Simulation summary

| Crystal | System | Functional | Remark | Result |
|---|---|---|---|---|
| aminated (001) surface of monoclinic HfO2 with 3.8 bridging NH2 and 3.8 bridging OH groups per nm² | Cl atom (in Cl3Hf; bonded to Hf, and to Hf of the surface; accepting an H bond from N) of the adsorbed product of the step N-H* + HfCl4 → N-HfCl3* + HCl, surface concentration Γ = 0.95 nm⁻² | r2SCAN on r2SCAN+rVV10 geometries | the surface is metastable, as it has a lower form; the product may have lower forms | atoms-in-molecules (AIM) charge on Cl in the ground state -0.69 e; final-state Bader charge of Cl, including the core-hole charge 0.03 e; increase in the adsorbate's Bader electron population with the core hole (an overestimate of the charge transfer) 0.23 |
| Cl–Si(100)(2×1) with one Si–Cl bond per dimer atom | surface Cl atom (bonded to Al of the adsorbate; 2.6 Å above the adsorbate-free surface's top heavy atom) beside reacted AlMe3 (split into C2H6AlCl (with Cl from the slab, with no bond to the surface) and CH3 (on Si)), surface concentration Γ = 0.85 nm⁻² | r2SCAN on r2SCAN+rVV10 geometries | other products may be lower | atoms-in-molecules (AIM) charge on Cl in the ground state -0.82 e; final-state Bader charge of Cl, including the core-hole charge 0.01 e |
| clean Co(0001) surface | Cl atom (in Cl3Hf; bonded to Hf; one of 2 alike) of the adsorbed product of the step HfCl4 → HfCl3* + Cl*, surface concentration Γ = 1.19 nm⁻² | r2SCAN on r2SCAN+rVV10 geometries | the product may have lower forms | atoms-in-molecules (AIM) charge on Cl in the ground state -0.62 e; final-state Bader charge of Cl, including the core-hole charge 0.01 e; increase in the adsorbate's Bader electron population with the core hole (an overestimate of the charge transfer) 0.63; difference between the highest and lowest initial-state Cl 2p3/2 shifts of like atoms 0.09 eV |
| H–Ge(100)(2×1) with one Ge–H bond per dimer atom | Cl atom (in ClMoO2; bonded to Mo) of the adsorbed product of the step Ge-H* + MoO2Cl2 → Ge-MoO2Cl* + HCl, surface concentration Γ = 0.78 nm⁻² | r2SCAN on r2SCAN+rVV10 geometries | the product may have lower forms | atoms-in-molecules (AIM) charge on Cl in the ground state -0.53 e |